DFT results

| Crystal | Space group | System | Method | Remark | Phonon thermal conductivity (κph) [W/(m·K)] | κ_lat without phonon-isotope scattering [W/(m·K)] | Lattice thermal conductivity at a grain size of 100 nm [W/(m·K)] | Lattice thermal diffusivity (D_lat) [mm²/s] | Isochoric volumetric heat capacity [MJ/(m³ K)] | Heat-capacity-weighted relative anharmonic linewidth (% of phonon frequency) |
|---|---|---|---|---|---|---|---|---|---|---|
| monoclinic CuGeS3 | P21/m | at T = 600 K | r2SCAN+rVV10 | metallic, and in good metals electrons carry most of the heat; the lattice part leaves out scattering by electrons, so may be too high | 2.8 | 2.9 | 2.3 | 1.4 | 1.96 | 4.0 |